First-principles data

* L12 Fe3Pt (space group Pm-3m), +2.4% biaxial strain in the (001) plane, other dimensions held: MACE-MPA-0 (machine-learned potential) energy relative to the unstrained cell 15.89 meV/atom, mean in-plane stress, positive in tension 7.899 GPa
* K₂SeBr₆ (space group #225), uniaxially strained by +2% along [111], zero transverse strain: DFT (PBE) energy relative to the unstrained cell 0.467 meV/atom, uniaxial stress, positive in tension 0.354 GPa
* Cd₄Hg₂STe₅ (space group #156), +1% strain applied along the [0001] axis: DFT-LDA energy relative to the unstrained cell 0.582 meV/atom, uniaxial stress, positive in tension 0.584 GPa
* WTeMo2O12 (space group I4mm), +3% biaxial strain in the (001) plane: SevenNet-l3i5 (machine-learned potential) energy relative to the unstrained cell 36.93 meV/atom, mean in-plane stress, positive in tension 12.87 GPa
* YSc₂InN₄ (space group #119), biaxially strained by +1.5% in the (001) plane: DFT (PBEsol) energy relative to the unstrained cell 5.889 meV/atom, mean in-plane stress, positive in tension 5.085 GPa
* Cs2SnI6 (space group Fm-3m), -2% uniaxial strain along [111]: DFT (PBE) energy relative to the unstrained cell 0.735 meV/atom, uniaxial stress, positive in tension -0.241 GPa
* BaCaF₄ (space group #123), +3% biaxial strain parallel to (001), zero out-of-plane strain: MACE-MPA-0 (machine-learned potential) energy relative to the unstrained cell 12.93 meV/atom, mean in-plane stress, positive in tension 3.736 GPa
* HfSnS₄ (space group #164), biaxially strained by +1.6% in the (0001) plane: optB88-vdW energy relative to the unstrained cell 5.499 meV/atom, mean in-plane stress, positive in tension 2.338 GPa
* CsSnI₂Br perovskite (space group #123), uniaxially strained by +1.5% along [100], zero transverse strain: DFT (PBEsol) energy relative to the unstrained cell 1.261 meV/atom, uniaxial stress, positive in tension 0.641 GPa
* ScGa₃Al₂N₆ (space group #8), +1.5% strain applied along the [100] axis: DFT (PBE) energy relative to the unstrained cell 1.780 meV/atom, uniaxial stress, positive in tension 3.296 GPa
* PtAgCuAl (space group Pmmm), +0.5% uniaxial strain along [010]: EAM (force field) (remark: doubtful: it relaxed to a cell whose proportions differ from the given one's by over 8%) energy relative to the unstrained cell 0.108 meV/atom, uniaxial stress, positive in tension 0.467 GPa
* Co₅Ag₂Cu (space group #156), biaxially strained by -2.25% in the (0001) plane: EAM (force field) energy relative to the unstrained cell 11.40 meV/atom, mean in-plane stress, positive in tension -6.604 GPa